Computed values

Compound  Case  Functional  Remark  ΔE(triplet → singlet) excluding zero-point energy [eV]
gaseous WCl2(NH2)⁻  triplet, anion of: amidodichlorotungsten  PBE0-D3(BJ)//ωB97X-D3(BJ)  the singlet is spin-contaminated, so the true gap is probably about twice this; a ground state's spin is unsure  0.34
gaseous In(PH3)⁻  triplet, anion of: (phosphine)indium  PBE0-D3(BJ)//ωB97X-D3(BJ)  the singlet is spin-contaminated, so the true gap is probably about twice this  0.14
gaseous Sb(vinyl)  name: vinylantimony  B2GP-PLYP-D3(BJ)//ωB97X-D3(BJ)  the singlet is spin-contaminated, so the true gap is probably about twice this  0.29
gaseous Ir(PH3)⁺  triplet, cation of: (phosphine)iridium  PBE0-D3(BJ)//ωB97X-D3(BJ)  the singlet is spin-contaminated, so the true gap is probably about twice this  0.25
gaseous Ni(EtCp)(OH)  name: (ethylcyclopentadienyl)(hydroxo)nickel  B2GP-PLYP-D3(BJ)//ωB97X-D3(BJ)  the singlet is spin-contaminated, so the true gap is probably about twice this  0.52
gaseous BH2⁻  triplet, anion of: boron dihydride  r²SCAN-D4//ωB97X-D3(BJ)  a ground state's spin is unsure  0.18
gaseous W(OMe)3⁻  triplet, anion of: trimethoxotungsten  ωB97M-V//ωB97X-D3(BJ)  -  0.45
gaseous IrOBr4⁻  triplet, anion of: tetrabromooxoiridium  ωB97M-V//ωB97X-D3(BJ)  the singlet is spin-contaminated, so the true gap is probably about twice this  0.31
gaseous TiFCl  name: chlorofluorotitanium  r²SCAN-D4//ωB97X-D3(BJ)  the singlet is spin-contaminated, so the true gap is probably about twice this  0.44
gaseous NbI3  name: niobium triiodide  PBE0-D3(BJ)//ωB97X-D3(BJ)  the singlet is spin-contaminated, so the true gap is probably about twice this  0.28
gaseous AgF2⁺  triplet, cation of: silver difluoride  r²SCAN-D4//ωB97X-D3(BJ)  the singlet is spin-contaminated, so the true gap is probably about twice this; a ground state's spin is unsure  0.05
gaseous VO2⁻  triplet, anion of: vanadium dioxide  r²SCAN-D4//ωB97X-D3(BJ)  the singlet is spin-contaminated, so the true gap is probably about twice this  0.35
gaseous Si(NHMe)⁻  triplet, anion of: (methylamido)silicon  B2GP-PLYP-D3(BJ)//ωB97X-D3(BJ)  a ground state's spin is unsure; the ion is at best metastable  0.06
gaseous RhF2⁻  triplet, anion of: rhodium difluoride  B2GP-PLYP-D3(BJ)//ωB97X-D3(BJ)  the singlet is spin-contaminated, so the true gap is probably about twice this  0.59
gaseous OsI3⁺  triplet, cation of: osmium triiodide  ωB97M-V//ωB97X-D3(BJ)  the singlet is spin-contaminated, so the true gap is probably about twice this  0.36
gaseous Mo(NtBu)Cl⁻  triplet, anion of: (tert-butylimido)chloromolybdenum  PBE0-D3(BJ)//ωB97X-D3(BJ)  the singlet is spin-contaminated, so the true gap is probably about twice this  0.29
gaseous Co(SiH3)(CO)2  name: dicarbonyl(silyl)cobalt  ωB97M-V//ωB97X-D3(BJ)  a ground state's spin is unsure  0.28
gaseous VBr3  name: vanadium tribromide  B2GP-PLYP-D3(BJ)//ωB97X-D3(BJ)  the singlet is spin-contaminated, so the true gap is probably about twice this; an electronic state is unsure  0.32
gaseous WH4  name: tungsten tetrahydride  r²SCAN-D4//ωB97X-D3(BJ)  the singlet is spin-contaminated, so the true gap is probably about twice this  0.49
gaseous IrCp(thf)  name: (cyclopentadienyl)(tetrahydrofuran)iridium  B2GP-PLYP-D3(BJ)//ωB97X-D3(BJ)  a ground state's spin is unsure  -0.04
gaseous Mo(MeCp)(CO)⁺  triplet, cation of: carbonyl(methylcyclopentadienyl)molybdenum  PBE0-D3(BJ)//ωB97X-D3(BJ)  the singlet is spin-contaminated, so the true gap is probably about twice this  0.31
gaseous MoSF3⁻  triplet, anion of: trifluorosulfidomolybdenum  ωB97M-V//ωB97X-D3(BJ)  the singlet is spin-contaminated, so the true gap is probably about twice this  0.32
gaseous Cu(OH)(dmap)⁺  triplet, cation of: (1-dimethylamino-2-propoxo)(hydroxo)copper  B2GP-PLYP-D3(BJ)//ωB97X-D3(BJ)  the singlet is spin-contaminated, so the true gap is probably about twice this; a ground state's spin is unsure; the ion is at best metastable  0.05
gaseous RhF6⁻  triplet, anion of: rhodium hexafluoride  r²SCAN-D4//ωB97X-D3(BJ)  the singlet is spin-contaminated, so the true gap is probably about twice this  0.25